Simulation summary

compound	symmetry	functional	remark	formation energy [eV per atom]
hexagonal Ag3Ca3P2Sb	P-6	WC	doubtful: it includes the strain energy of another functional's geometry	-0.76
tetragonal Au2In4Bi intermetallic	I4mm	PET-OMAD-S (machine-learned potential)	-	-0.05
C14H10N4O4	P-1	HSE06+D3(BJ)	doubtful: it includes the strain energy of another functional's geometry	-0.19
tetragonal strontium aluminum oxide (Sr2Al2O5)	P4/mmm	r²SCAN	-	-3.22
orthorhombic MnIrNiAl intermetallic	Pmmm	HSE	doubtful: it relaxed to a cell whose proportions differ from the given one's by over 8%	-0.72
tetragonal Cu2O2SSb2Se	P4mm	LDA	-	-0.75
tetragonal Fe5Pt3 intermetallic	P4/mmm	LDA	doubtful: it includes the strain energy of another functional's geometry	-0.07
rhombohedral As3CdCsO6	R3	GGA-PBEsol	-	-1.31